bare β-Ga2O3(010), C atom (in C3H9Si; bonded to 3 H and Si; one of 3 alike) of reacted SiMe3Cl (split into C3H9Si (on O) and Cl (on Ga)), coverage 0.73 per nm²
functional: r2SCAN ΔSCF on r2SCAN+rVV10 geometries
remark: not checked against measurements; the surface is metastable, as it has a lower form; other products may be lower
C 1s XPS chemical shift vs. C bonded to 3 H and one Si in gas-phase TMCS: -0.33 eV
initial-state part of the C 1s shift relative to C bonded to 3 H and Si in gaseous SiMe3Cl: 0.90 eV
final-state effect in the C 1s core-level binding energy shift with respect to C coordinated to 3 H and Si in gas-phase TMCS: -1.23 eV

cadmium(II) telluride (CdTe), Cu on the Cd site, charge -1, atom: Cd with 4 Te at 2.82 to 2.86 Å, 4.5 Å from the defect
functional: PBEsol ΔSCF on r2SCAN geometries
remark: such values missed their lab check, which had only other elements
Cd 3d binding energy shift with respect to the pristine bulk: -0.29 eV

SiH₃–Cl bond-breaking step SiH₃Cl* → SiH₃* + Cl* on Si-terminated t-WSi₂(112) with 9.6 CO nm⁻² preadsorbed, simulation cell of 1.24 nm² in the surface plane
functional: harmonic transition-state theory on r2SCAN+rVV10//rev-vdW-DF2
remark: the same calculation in rev-vdW-DF2 missed its lab check on clean surfaces' barriers; the layer has a lower arrangement that the search missed; the surface itself rearranges; counts from the reactant's rearranged layer; the top may be too high, as its layer is in a higher form than the reactant's; the search may have missed a lower arrangement of the layer; may include a further rebuilding of the surface; the layer is metastable
log10(reaction probability per collision from the gas) at 300 °C, site blocking by the layer ignored: -12.2

SiHBr adsorbed on the Si-terminated Mo₅Si₃(110) surface
functional: rev-vdW-DF2
remark: this method missed its lab check
E_form (ref. SiH₄(g), HBr(g), H₂(g)): -1.85 eV

mono-Cl-terminated Si(111), one Cl per top-layer Si, etch step (*Si)3SiCl + Br2(g) → (*Si)2SiBrCl + *SiBr (Br2 breaking the Si-Si back bond), lateral cell area of 1.15 nm²
functional: rev-vdW-DF2//r2SCAN+rVV10
remark: not checked against measurements; a ligand bridges two atoms, which the equation doesn't show; other bonds change too
reaction energy relative to the separated reactants: 2.68 eV

amorphous In-Ga-Zn-O (In:Ga:Zn = 1:2:1), O atom (neighbours Ga at 1.86 Å (which has 4 O), Ga at 1.93 Å (4 O), Ga at 2.14 Å (5 O), Zn at 2.24 Å (6 O)), quenched structure 7, no defects, broadening of 1 eV, energy axis shifted so the ZnO peak matches experiment
functional: r2SCAN with half a core hole
remark: such values missed their lab check; a learned potential made the glass
O K-edge absorption onset at a cross section of 0.25 Mb: 532.79 eV
normalized first moment of the O K-edge XAS spectrum over 528–548 eV: 538.91 eV
energy of the 1st of 3 peaks in the oxygen K-edge X-ray absorption spectrum: 534.9 eV
photon energy of O K-edge absorption peak 2 of 3: 537.9 eV
position of the 3rd of 3 oxygen K-edge X-ray absorption peaks: 539.8 eV

underdense amorphous InGaZnO₄ of density 5.24 g/cm³, O atom (bonded to 1 In, 1 Ga and 1 Zn; 3.76 Å from the defect) at interstitial H (charge +1; as a hydroxyl; nearest metals Ga at 2.4 Å, Ga at 2.6 Å, In at 2.8 Å, In at 3.1 Å and Zn at 3.3 Å)
functional: HSE06 on r2SCAN geometries
remark: such values missed their lab check; a learned potential made the glass; includes a lasting rearrangement of the glass
¹⁷O quadrupolar coupling constant C_Q: 5.72 MHz

amorphous In-Ga-Zn-O (In:Ga:Zn = 5:1:6), O atom (neighbours Zn at 1.96 Å (which has 4 O), Zn at 1.98 Å (4 O), Zn at 2.03 Å (4 O), In at 2.20 Å (5 O); 2.44 Å from the defect) at an O vacancy (charge 0; the missing O was bonded to 2 In and 2 Zn; nearest metals In at 1.6 Å, In at 1.9 Å, Zn at 2.3 Å, Zn at 2.7 Å and Zn at 2.9 Å), 1 eV broadening, energies calibrated against the measured ZnO peak
functional: LAK with a full core hole on r2SCAN geometries
remark: not checked against measurements; a learned potential made the glass
O K-edge peak absorption cross section (single peak): 1.26 Mb

aluminium nitride (AlN), complex formed by Ti on the Al site and Zn on the Al site, spin-1/2 center with charge -1, near-Cs symmetry
functional: DFT-HSE06
integrated spin density summed over all Al sites: 0.05 electrons
integrated spin density summed over all N sites: 0.07 electrons
integrated spin density summed over all Ti sites: 0.88 electrons
integrated spin density summed over all Zn sites: 0.00 electrons

hexagonal cobalt metal (Co) (P6₃/mmc), close-packed step edges (alternating A/B) on the (0001) face, 1 ML high, unreconstructed
functional: DFT-PBEsol
remark: not checked against measurements; not resolved from the numerical error
step-step interaction coefficient A (energy per unit length A/w², terrace width w): -11 meV Å

reaction CHC* → CH* + C* on Ru/Si-terminated CsCl-type RuSi(110) precovered with 14.4 Si per nm², simulation cell of 0.97 nm² in the surface plane
functional: harmonic transition-state theory on optB88-vdW//rev-vdW-DF2
remark: the same calculation in rev-vdW-DF2 missed its lab check on clean surfaces' barriers; the surface itself rearranges; an adsorbed state may be short-lived
log10 k_b (s⁻¹ per site, unit coverages) at 300 °C: -13.4

tetragonal tantalum monophosphide (TaP) (I4₁md), isolated 1.83 nm thick (100) slab, at 300 K, for charge transport in the [001] direction in a slab of 11 atomic planes
functional: PBEsol + non-self-consistent spin-orbit coupling on rescaled r2SCAN geometries
remark: not checked against measurements; functionals differ widely on its moments
width-normalized ballistic conductance at ΔE_F = -0.2 eV: 1.92 G₀/nm
width-normalized ballistic conductance at ΔE_F = -0.1 eV: 1.66 G₀/nm
width-normalized ballistic conductance at ΔE_F = +0.1 eV: 2.02 G₀/nm
width-normalized ballistic conductance at ΔE_F = +0.2 eV: 3.08 G₀/nm

one Si atom on free-standing monolayer h-BN with a single B vacancy whose 3 rim atoms are replaced by O
functional: RPBE-D3(0) on r2SCAN+rVV10 geometries
remark: r2SCAN+rVV10 missed the one such barrier measured; bonds of the sheet break open; the atom probably desorbs more easily than it passes; partly strain, at r2SCAN+rVV10's lattice constant
barrier height for translocation through the sheet starting from where it lands: 2.20 eV

amorphous In-Ga-Zn-O (In:Ga:Zn = 1:3:6), O atom (bonded to 1 In, 1 Ga and 1 Zn; 3.90 Å from the defect) at interstitial H (charge +1; as a hydroxyl; nearest metals Zn at 2.2 Å, Zn at 2.4 Å, Ga at 2.4 Å, In at 2.7 Å and Zn at 2.8 Å)
functional: LAK on r2SCAN geometries
remark: such values missed their lab check; a learned potential made the glass
¹⁷O quadrupolar coupling constant C_Q: -4.12 MHz

cubic gallium mononitride (GaN) (F4̄3m), (111)[112̄] shear loading, all other σ_ij = 0
functional: DFT-r2SCAN
strain perpendicular to the slip plane at a shear strain of 21%: -0.6 %
strain perpendicular to the slip plane at a shear strain of 24.5%: -0.9 %
strain perpendicular to the slip plane at a shear strain of 28%: -1.2 %
strain perpendicular to the slip plane at a shear strain of 31.5%: -1.6 %
strain perpendicular to the slip plane at a shear strain of 35%: -1.9 %
strain perpendicular to the slip plane at a shear strain of 38.5%: -2.2 %

initially bare monoclinic HfO2(-111), then modified (O replaced by 2 F: 0.8 per nm²), recoil ejection of HfF2 from the surface, kick along the outward normal to the group HfF2 as a whole with ligands that it shared with its neighbours, which has 5 Hf-O and 3 F-Hf bonds to the surface and whose Hf lies 1.23 Å below the highest atom, 1.31 nm² cell at 0 K, one trajectory after a recoil of 21.24 eV, the departing fragment being the kicked atoms with any ligands that hung on them, less any that have broken away
functional: r2SCAN molecular dynamics
normal kinetic energy of the departing fragment at 129.7 fs: 2.51 eV
normal kinetic energy of the departing fragment at 171.08 fs: 1.37 eV
normal kinetic energy of the departing fragment at 222.78 fs: 0.96 eV